Calculated properties

compound  functional  remark  result
amorphous 32.6Ta₂O₅-48.5HfO₂-18.9Al₂O₃ (mol%)  r2SCAN+rVV10  a learned potential made the glass  ρ 7.364 g/cm^3; elastic modulus 112 GPa; cation coordination number (mean) 5.64; average nearest-neighbor bond length 1.982 Å; ΔE_form -3.27 eV/atom
a-Ge₂₆Si₁₀S₆₄  r2SCAN+D3  a learned potential made the glass  energy of formation per atom -0.378 eV/atom
amorphous Ta88Al7Nb5 oxide  r2SCAN+rVV10  a learned potential made the glass  ρ 6.836 g/cm^3; elastic modulus 82.0 GPa; cation coordination number (mean) 5.43; average nearest-neighbor bond length 1.938 Å; ΔE_form -3.01 eV/atom
amorphous Al44Zr25Mg22Hf9 oxide  r2SCAN+rVV10  a learned potential made the glass  ρ 4.573 g/cm^3; elastic modulus 147 GPa; cation coordination number (mean) 5.26; average nearest-neighbor bond length 1.983 Å; ΔE_form -3.34 eV/atom
a-Si₉₃N₇ (mass density 2.383 g cm⁻³)  r2SCAN with HSE06's shift  a learned potential made the glass; this method failed a lab check: refractive index  refractive index at a wavelength of 633 nm 4.131
amorphous 36Al₂O₃-56.1SiO₂-7.9La₂O₃ (mol%)  r2SCAN meta-GGA  a learned potential made the glass  energy of formation per atom -3.105 eV/atom
amorphous Sn57Ga32Zn11 oxide  r2SCAN+rVV10  a learned potential made the glass  ρ 6.201 g/cm^3; elastic modulus 125 GPa; cation coordination number (mean) 5.45; average nearest-neighbor bond length 2.018 Å; ΔE_form -1.81 eV/atom
a-Ag₁₈Se₅₀S₃₂  r2SCAN with HSE06's shift  a learned potential made the glass; this method failed a lab check: Tauc gap, between like materials  calculated optical band gap (Tauc) 0.883 eV
amorphous 70HfO₂-23TiO₂-7SiO₂ (mol%)  r2SCAN meta-GGA  a learned potential made the glass  low-frequency dielectric constant 19.8
a-Sb₂₇Ge₁₈Te₅₅  r2SCAN+rVV10  a learned potential made the glass  ρ 5.754 g/cm^3; elastic modulus 21.3 GPa; mean coordination number 2.77; average nearest-neighbor bond length 2.825 Å; ΔE_form 0.0306 eV/atom
amorphous 73.4SiO₂-16.5La₂O₃-10.1Al₂O₃ (mol%)  r2SCAN meta-GGA  a learned potential made the glass  energy of formation per atom -3.182 eV/atom
a-As₄₁Ge₂₂S₃₇  r2SCAN with HSE06's shift  a learned potential made the glass  refractive index at a wavelength of 1550 nm 2.946
amorphous 73SiO₂-27SrO (mol%)  r2SCAN with HSE06's shift  a learned potential made the glass  calculated optical band gap (Tauc) 6.47 eV; refractive index at a wavelength of 633 nm 1.570
amorphous As22Ge12Te66  a learned potential  -  ρ 5.341 g/cm^3; number density n 29.40 atoms/nm³; mean coordination number 2.602
amorphous 63SnO₂-27SiO₂-10ZnO (mol%)  r2SCAN meta-GGA  a learned potential made the glass  low-frequency dielectric constant 11.6
amorphous Ge11Se81Te8  r2SCAN with HSE06's shift  a learned potential made the glass  refractive index at a wavelength of 1550 nm 2.752
a-Ga₁₅Si₁₃Te₇₂  r2SCAN with HSE06's shift  a learned potential made the glass; this method failed a lab check: Tauc gap, between like materials  calculated optical band gap (Tauc) 0.856 eV
a-Sb₅₁Si₁₃Te₃₆  r2SCAN+rVV10  a learned potential made the glass  ρ 5.550 g/cm^3; elastic modulus 25.2 GPa; mean coordination number 2.87; average nearest-neighbor bond length 2.786 Å; ΔE_form 0.0724 eV/atom
amorphous 68.4ZrO₂-31.6Al₂O₃ (mol%)  r2SCAN meta-GGA  a learned potential made the glass  low-frequency dielectric constant 16.5
amorphous 62SiO₂-31MgO-7Y₂O₃ (mol%)  r2SCAN with HSE06's shift  a learned potential made the glass  calculated optical band gap (Tauc) 6.43 eV; refractive index at a wavelength of 633 nm 1.616
amorphous Ge14Te78Se8  r2SCAN with HSE06's shift  a learned potential made the glass  refractive index at a wavelength of 1550 nm 4.442
amorphous Y47Zr36Hf17 oxide  r2SCAN with HSE06's shift  a learned potential made the glass  calculated optical band gap (Tauc) 5.33 eV; refractive index at a wavelength of 633 nm 2.072
amorphous 19.1Sc₂O₃-35.5TiO₂-32.9ZrO₂-12.5La₂O₃ (mol%)  r2SCAN with HSE06's shift  a learned potential made the glass  calculated optical band gap (Tauc) 4.61 eV; refractive index at a wavelength of 633 nm 2.151
amorphous 62.4ZnO-12.7In₂O₃-22SnO₂-2.9Ga₂O₃ (mol%)  r2SCAN+rVV10  a learned potential made the glass  ρ 6.131 g/cm^3; elastic modulus 105 GPa; cation coordination number (mean) 4.86; average nearest-neighbor bond length 2.046 Å; ΔE_form -1.68 eV/atom
amorphous 73.4SiO₂-23.4Al₂O₃-3.2Y₂O₃ (mol%)  r2SCAN with HSE06's shift  a learned potential made the glass  calculated optical band gap (Tauc) 6.63 eV; refractive index at a wavelength of 633 nm 1.529
a-Si₉Se₉₁  r2SCAN meta-GGA  a learned potential made the glass  low-frequency dielectric constant 8.14
a-Sb₂₀Si₁₇As₁₁Se₅₂  a learned potential  -  ρ 4.169 g/cm^3; number density n 32.01 atoms/nm³; mean coordination number 2.706
amorphous 44.9Bi₂O₃-34.8TiO₂-20.3HfO₂ (mol%)  r2SCAN+rVV10  a learned potential made the glass  ρ 7.787 g/cm^3; elastic modulus 64.4 GPa; cation coordination number (mean) 5.44; average nearest-neighbor bond length 2.176 Å; ΔE_form -2.22 eV/atom
amorphous 62.1SiO₂-20.7Al₂O₃-17.2Y₂O₃ (mol%)  r2SCAN meta-GGA  a learned potential made the glass  calculated band gap including tail states 4.72 eV
a-Ge₃₁S₆₉  r2SCAN meta-GGA  a learned potential made the glass  low-frequency dielectric constant 5.73
amorphous 67SiO₂-13.6B₂O₃-19.3ZrO₂ (mol%)  r2SCAN+rVV10  a learned potential made the glass  ρ 2.627 g/cm^3; elastic modulus 55.1 GPa; cation coordination number (mean) 4.01; average nearest-neighbor bond length 1.674 Å; ΔE_form -2.97 eV/atom
amorphous Si93Ti7 oxide  r2SCAN meta-GGA  a learned potential made the glass  energy of formation per atom -2.932 eV/atom